Calculated properties

Within r2SCAN+rVV10, SiH(NMe2)3 adsorbed on fluorinated bixbyite Y2O3(111), with 3.1 bridging F per nm² (molecularly adsorbed at 0.52 per nm²) (remark: not checked against measurements) is found to have an E_ads (negative for stable adsorption) of -1.41 eV.
Within r2SCAN+rVV10, the etch step (*N)2SiF2 + Cl(g) → (*N)SiClF2 + *N• (Cl• breaking the Si-N back bond, from the Si side; once the site has reacted with 1 HF) on amorphous Si3N4 with 4.3 F and 4.3 NH per nm² (initial bond lengths at one Si site: Si–F 1.58 and 1.58 Å, Si–N 1.73 and 1.74 Å, cell area 1.16 nm²) (remark: not checked against measurements; one patch of a glass that a learned potential made; one site of one small amorphous model; the surface is metastable, as it has a lower form; without the halogen atom's spin-orbit coupling) is found to have an adsorption energy before reaction (negative if bound) of -0.99 eV and a lowest reaction energy found among the sites, separated reactants to product of -0.85 eV.
Within HSE06 (partly with r2SCAN force constants) + T-matrix and Boltzmann transport, substitutional magnesium (Mg_C) in cubic diamond (carbon) (charge q = 0, 2S = 2) (remark: the same calculation in r2SCAN missed its lab check; leaves out scattering by the defect's spin or reorientation; rough, as its spin state depends on the k-points; rough, as a distortion around the defect is nearly unstable) is found to have a critical defect density nc for a 10% loss of lattice thermal conductivity (LTC) at 300 K of 4.4e+17 per cm³ and a critical defect density nc for a 50% loss of lattice thermal conductivity (LTC) at 300 K of 7.5e+18 per cm³.
Within rev-vdW-DF2, the dissociation of adsorbed AlH3(N(CH3)3) into adsorbed AlH3 and adsorbed N(CH3)3 on Ru(0001) with 5.9 Cl nm⁻² preadsorbed (slab area 1.02 × 10⁻¹⁴ cm² per cell) (remark: this method missed its lab check on clean surfaces' barriers; the barrier may be too high, as the path starts above the reactants' lowest state) is found to have a forward barrier Ea,fwd, referenced to the adsorbed reactant of 1.65 eV, an ETS − E(gas-phase reactant) of -1.83 eV and a coverage-induced shift of the transition-state energy from its clean-surface value, both relative to the gas phase of 0.96 eV.
the gas-phase conversion of W(CH3)6 to W(SiH3)(CH3)5 via silylation by SiH4 with release of CH4 was studied in r2SCAN-D4//ωB97X-D3(BJ) (remark: not checked against measurements), where its Δ‡H at 298 K (singlet PES, referenced to separated reactants) equals 54.1 kJ/mol.
the gas-phase protolysis Ni(Me-amd)2 + N2H4 → Ni(Me-amd)(NH2NH) + HMe-amd (HMe-amd: N,N'-dimethylacetamidine, Me-amd: N,N'-dimethylacetamidinate) was studied in transition-state theory with Eckart tunneling on ωB97M-V//ωB97X-D3(BJ) (remark: this method missed its lab check on rates; overstated, as the saddle lies below the reactants), where its log10 of the fraction of collisions leading to reaction at 100 °C (high-pressure limit) equals -4.1, its log10 of the fraction of collisions leading to reaction at 200 °C (high-pressure limit) equals -3.1, its log10 of the fraction of collisions leading to reaction at 300 °C (high-pressure limit) equals -3.3 and its log10 of the fraction of collisions leading to reaction at 400 °C (high-pressure limit) equals -3.6.
A Ga atom (bonded to 5 O; 3.88 Å from the defect) at an O vacancy holding two H (charge +2; as one H on metal and a hydroxyl; the missing O was bonded to 3 Ga; nearest metals Ga at 1.8 Å, Ga at 1.8 Å, Ga at 2.3 Å, Ga at 2.9 Å and Ga at 3.3 Å) in amorphous-phase Ga2O3 was studied in DFT (r2SCAN) (remark: not checked against measurements; a learned potential made the glass; without the cell's charged background, about 0.2 eV higher per unit of positive charge; with the core hole its sign may differ), where its initial-state Ga 1s core-level shift (CLS) from the mean Ga binding energy in the defect-free film equals 0.28 eV and its Ga 1s binding energy shift in the initial-state approximation, relative to the same atom without the defect equals 0.20 eV.
Within HSE06 on r2SCAN+rVV10 geometries, the nonpolar orthorhombic Pbcn polymorph of Hf0.5Zr0.5O2 (polar-phase (101) in-plane lattice, ε∥ = +2%, this phase in its lowest-energy epitaxial orientation, single quasirandom Hf16Zr16O64 supercell) (remark: not checked against measurements) is found to have a ΔE vs. polar Pca21 film of 15.5 meV per formula unit.
a single F atom on a freestanding 1H-MoS2 monolayer with one S vacancy in the top surface was studied in rev-vdW-DF2 on r2SCAN+rVV10 geometries (remark: r2SCAN+rVV10 missed the one such barrier measured; bonds of the sheet break open; partly strain, at r2SCAN+rVV10's lattice constant), where its energy at the permeation saddle point (free-atom limit taken as zero) equals 1.27 eV, its ETS for penetration relative to ½ F2 equals 2.44 eV and its transmission transition-state energy referenced to the adsorbed atom on the undefected layer equals 2.99 eV.
A Ga atom (bonded to 4 O; 3.90 Å from the defect) at interstitial H (charge -1; as a hydroxyl; nearest metals Zn at 2.2 Å, Zn at 2.3 Å, Ga at 2.4 Å, Ga at 2.5 Å and Zn at 2.6 Å) in a-GaZnO (Ga:Zn = 1:1) was studied in HSE06 on r2SCAN geometries (remark: such values missed their lab check; a learned potential made the glass; metals trap two of the electrons; includes a lasting rearrangement of the glass), where its ⁷¹Ga C_Q equals 18.4 MHz.
Si-Si oxidation in SiH(SiH3)F-SiH3 (Si cluster model) by aqueous H2O2 + HF (nonconcerted oxidation, 3 additional explicit H₂O, 1 M preformed etchant complex) was studied in B3LYP-D4/C-PCM (remark: this method missed its lab check), where its increase in Gibbs energy at 25 °C across the pair of points setting the barrier in ωB97M-V equals 73.8 kJ/mol.
Within hybrid DFT (HSE06), a defect pair of a missing oxygen atom and a nitrogen dopant on an oxygen site (v_O–N_O) in zircon (ZrSiO4) (charge +2, spin 1/2, about Cs symmetry, nucleus: Zr with 6 O at 2.05 to 2.33 Å and 1 N at 2.23 Å, 2.23 Å from the atom with the most spin) is found to have a CQ(⁹¹Zr) of -56.4 MHz, an asymmetry parameter of the electric-field-gradient (EFG) tensor of 0.26, a local spin population from Voronoi analysis of -0.008 electrons, a s contribution to the site's PAW-sphere spin magnetisation of -0.003 electrons, a local p-channel spin population (PAW-sphere projection) of -0.001 electrons and a Nd↑ − Nd↓ in the atom's PAW sphere of -0.007 electrons.